Computed values

| crystal | space group | theory | bulk modulus B [GPa] | measured |
|---|---|---|---|---|
| C1 N2 Nb2 Ti1 | I4/mmm | GGA-PBEsol | 295 | - |
| CaNiCl3 | Pm-3m | GGA-PBEsol | 61 | - |
| defect chalcopyrite HgAl2Se4 | - | LDA | 41 | bulk modulus 66 GPa (defect chalcopyrite) |
| Al2 In1 N3 | P3m1 | GGA-PBEsol | 174 | - |
| Cd1 Hg1 S2 | P3m1 | Stillinger-Weber (force field) | 65 | - |
| Al1 Ga3 Sb4 | P-43m | GGA-PBEsol | 53 | - |
| NaCl-type InTe | - | GGA-PBE | 41 | bulk modulus 69.7 GPa (6-coordinate) |
| VWSi4 | P4/mmm | r²SCAN | 210 | - |